At the PET-OMat-S (machine-learned potential) level, orthorhombic FeOsLa2Si4 (Amm2, #38) shows a formation enthalpy of -0.7 eV per atom. According to PBEsol, Ru5RhPt2 (P3m1) (+2.25% uniaxial strain along [11-20]) has a DOS near E_F (about ±0.2 eV) of 1.024 states/eV per atom, a strain energy per atom of 8.382 meV per atom and an applied uniaxial stress (σ > 0 for tension) of 8.564 GPa. According to PBEsol, IrNi3Ag6Al2 (P3m1) has a volume of 14 Å³ per atom. According to RPA@r2SCAN, trigonal AlGaB2P4 (P3m1, #156) has a formation enthalpy of -0.3 eV per atom. At the HSE06 level, trigonal Si9C7 (P3m1, #156) (remark: doubtful: the cell's symmetry or starting geometry may have kept it from a lower structure) shows a DOS near E_F (about ±0.4 eV) of 0.150 states/eV per atom. At the rSCAN level, cubic LaN2 (Fm-3m, #225) shows a volume of 17 Å³ per atom. According to PBEsol, trigonal HgMg5S4Se2 (P3m1, #156) has a calculated direct band gap of 1.206 eV. According to WC, rhombohedral Al3Ga5As8 (R3m, #160) (ordered R3m structure with 25% unlike-atom pairs) (remark: doubtful: it includes the strain energy of another functional's geometry) has a formation enthalpy of -0.4 eV per atom. At the r2SCAN+D3(BJ) level, rhombohedral Pt2Se3 (R-3m, #166) (-2% (0001) biaxial strain) shows a DOS near E_F (about ±0.2 eV) of 0.231 states/eV per atom, a strain energy per atom of 9.810 meV per atom and a mean in-plane stress σ_∥ (positive = tensile) of -3.863 GPa. At the HSE06 level, cubic AlAg (P2_13, #198) shows a calculated bandgap of 0.0 eV. At the MACE-MPA-0 (machine-learned potential) level, tetragonal Zn6PtNiRh4 (I4/mmm, #139) shows a G_H of 62.17 GPa, an aggregate Young's modulus Y (VRH) of 164.8 GPa, an elastic tensor component C11 of 266.6 GPa, an elastic tensor component C12 of 68.30 GPa, an elastic tensor component C13 of 132.1 GPa and an elastic tensor component C33 of 214.0 GPa. According to PBEsol, Cu3VSe4 (Imm2) has a volume of 20 Å³ per atom.